Simulation summary

NaZr2N3 (P63/mmc) by r2SCAN => volume per atom 13.0 A^3/atom